Formula & Space group & Case & Theory & CBM effective mass [m0] \\
\hline
MoSSe & - & freestanding sheet & vdW-DF-C09 & 0.63 \\
YScTaNbO8 & P2, no. 3 & - & mBJ & 2.70 \\